Calculated properties

SrZrSeO6 (space group P312) was studied in PBEsol, where its incompressibility equals 99 GPa.
ordered In$_{0.5}$Ga$_{0.5}$SeI (space group Cm, #8) (+1.5% biaxial strain in the (010) plane) was studied in HISS, where its calculated minimum direct band gap equals 2.466 eV.